{"compound": "intermetallic Mg₄Pt₃", "space_group": "R3̄m, rhombohedral", "method": "r2SCAN+SOC", "mean atomic volume [Å³ per atom]": 17.3}